Calculated properties

r2SCAN run on Li4Sr3Ge2N6 (C2/m, monoclinic), for T = 600 K finished: frequency at 50% cumulative lattice thermal conductivity = 72 cm^-1, frequency at 90% cumulative lattice thermal conductivity = 376 cm^-1